Formula & Space group & System & Functional & Remark & Surface energy γ [J m⁻²] & experiment \\
\hline
AlN & Fm3̄m, no. 225 & (110) slab, thickness t = 4.3 Å & PBE & - & 3.59 & - \\
InAu2BiSb2 & R3m & (11-20) surface, 4.6 Å film & PBE & - & 0.25 & - \\
MgSnSSe & R3m, no. 160 & (112̄0) slab, thickness t = 5.9 Å & PBE & doubtful: it includes the strain energy of another functional's geometry & 0.29 & - \\
GaAl₂P₃ & Cc, no. 9 & (010) slab, thickness t = 5.8 Å & optB88-vdW & doubtful: it includes the strain energy of another functional's geometry & 1.10 & - \\
Li₃AgPCl & R3m, no. 160 & (112̄0) slab, thickness t = 14.2 Å & PBEsol & - & -0.63 & - \\
Ni3Sn-type Mg₀.₇₅Cd₀.₂₅ & - & (101̄1) slab, thickness t = 11.0 Å & CHGNet 0.3.0 (machine-learned potential) & - & 0.36 & - \\
TaW₂Mo₂ & Fmm2, no. 42 & (010) slab, thickness t = 9.1 Å & EAM (force field) & - & 2.29 & - \\
ordered PbS₀.₈Te₀.₂ & R3̄m, no. 166 & (112̄0) slab, thickness t = 8.6 Å & r²SCAN & doubtful: it includes the strain energy of another functional's geometry & 0.30 & - \\
LaRh₂As₂ & P4/nmm, no. 129 & (100) slab, thickness t = 4.3 Å & WC & doubtful: it includes the strain energy of another functional's geometry & 1.22 & - \\
ordered W₀.₂₅Mo₀.₇₅ & R3̄m, no. 166 & (0001) slab, thickness t = 4.5 Å & EAM (force field) & - & 2.94 & - \\
Fe₂O₃ & R3̄c, no. 167 & (0001) slab, thickness t = 6.6 Å & PBEsol & - & 1.40 & Fe2O3 (haematite, R-3c): mean surface energy 1.357 J/m² (surface free energy in vacuo) \\
In₃Sn & Cm, no. 8 & (010) slab, thickness t = 11.0 Å & PET-OMat-S (machine-learned potential) & - & 0.25 & - \\
ordered Ta₀.₅Nb₀.₅C & P6̄m2, no. 187 & (112̄0) slab, thickness t = 9.2 Å & LDA & - & 2.65 & - \\
In3P2As & P3m1 & (11-20) surface, 8.5 Å film & PBE+D3(BJ) & doubtful: it includes the strain energy of another functional's geometry & 0.76 & - \\
monoclinic NiP₂ & C2/c, no. 15 & (001) slab, thickness t = 12.1 Å & SevenNet-l3i5 (machine-learned potential) & - & 0.99 & - \\
defect stannite ZnGa₂S₄ & - & (101) slab, thickness t = 13.9 Å & PBE+D3(BJ) & doubtful: it includes the strain energy of another functional's geometry & 0.85 & - \\
InGaAsSb & R3m, no. 160 & (112̄0) slab, thickness t = 6.6 Å & PET-OMAD-S (machine-learned potential) & - & 0.41 & - \\
ZrTiN2 & Pmmn & (100) surface, 7.7 Å film & PET-OMat-S (machine-learned potential) & - & 2.10 & - \\
wurtzite ZnO & P63mc & (10-10) surface, 11.4 Å film & PBEsol & doubtful: it includes the strain energy of another functional's geometry & 0.94 & - \\
PbSnTe2 & P4/mmm & (110) surface, 9.7 Å film & RPBE & doubtful: it includes the strain energy of another functional's geometry & 0.04 & - \\
MgCo₂ & P6₃/mmc, no. 194 & (101̄0) slab, thickness t = 12.3 Å & PBEsol & - & 1.77 & - \\
orthorhombic CoTe₂ & - & (001) slab, thickness t = 3.9 Å & MACE-MPA-0 (machine-learned potential) & - & 0.43 & - \\
Ga3AlP2As2 & Cm & (010) surface, 5.9 Å film & PBE & doubtful: it includes the strain energy of another functional's geometry & 0.72 & - \\
TaNbCN & R3̄m, no. 166 & (112̄0) slab, thickness t = 7.8 Å & PBEsol & - & 3.03 & - \\